ErMoB3 (P21/m) / DFT (r2SCAN) / absorptive part of the interband relative permittivity at 0.5 eV: 49 / absorptive part of the interband relative permittivity at 0.75 eV: 40 / absorptive part of the interband relative permittivity at 1 eV: 32 / absorptive part of the interband relative permittivity at 1.25 eV: 27 / absorptive part of the interband relative permittivity at 1.5 eV: 22 / absorptive part of the interband relative permittivity at 2 eV: 17